1. WAs₂ (tungsten diarsenide) (No. 12): r2SCAN energy of formation -0.07 eV per atom
2. Na₂SO₄ (sodium sulfate) (No. 62): DD-r²SCANH excess of the least direct gap over the band gap by DD-r2SCANH 0.04 eV
3. Ag3Zn2SbO6 (R-3c): r2SCAN shear modulus 34 GPa, Young's modulus 95 GPa
4. GaN (gallium nitride): HSE06 computed band gap 3.20 eV [experiment: band gap 3.4 eV (hexagonal)]